DFT results

crystal & case & functional & remark & E$_{des}$ of the gaseous product [eV] \\
\hline
(111)-oriented silicon in which every top surface atom carries one H atom & etch step (*Si)3SiH + I(g) → (*Si)3Si• + HI(g) (I• taking H), lateral cell size: 1.15 nm² & r2SCAN+rVV10 & not checked against measurements; the product is barely a minimum & 0.19 \\
α-cristobalite SiO$_2$(101) at a single-silanol coverage of 4.9 groups/nm² & etch step (*O)3Si(CH3) + HF(g) + H2O(g) → (*O)2SiF(CH3) + *OH + H2O(g) (HF breaking the Si-O back bond, with H2O as the proton's relay), lateral cell size: 1.63 nm² & HSE06-D3(BJ)//r2SCAN+rVV10 with a CCSD(T) cluster correction & not checked against measurements; a better way to the gas may need less & 0.37 \\